Simulation summary

We ran RPBE ΔSCF on r2SCAN+rVV10 geometries on an Al atom (in C2H6Al; bonded to 2 C, and to 2 Si and 2 Ti of the surface) of reacted AlHMe2 (split into C2H6Al (on Si and Ti) and H (on Si and Ti)) on pristine C54 TiSi₂(001) (surface coverage 0.64 nm⁻²) (remark: not checked against measurements; the thin slab distorts; the surface is metastable, as it has a lower form; other products may be lower) and found that its core-level Al 2p3/2 binding-energy shift (relative to Al bonded to H and 2 C in gaseous AlHMe2, after adding the adsorbate-free surface's work function) is -3.46 eV.